1. VMoRu (001) (P4/nmm), 9.2 Å thick film: r2SCAN DOS within ~0.2 eV of E_F 0.723 states/eV per atom
2. ordered PtS0.75Se1.25 (Cm), ultrathin sheet, layer number N = 1: optB88-vdW (remark: doubtful) ionization potential 5.77 eV